First-principles data

MgMnAl2O6 [R3] / r2SCAN+U (remark: the magnetic order is undecided) / magnetic moment: 0.3 Bohr magnetons per atom
LiLaFeTe3 [#63] / r2SCAN meta-GGA / heat of formation: -1.0 eV atom⁻¹
TaI3Br [#6] / HSE06 with spin-orbit coupling / α_R (CBM, HSE06): 0.04 eV Å / HSE06 VBM valley splitting: 0.000 meV / E_g^dir − E_g (HSE06+SOC): 0.39 eV
NiMnO2 [R-3m] / r2SCAN+rVV10 / crystallographic density D_x: 6.21 g/cm3 / energy relative to competing phases: 90 meV per atom / cohesive energy: 5.07 eV atom⁻¹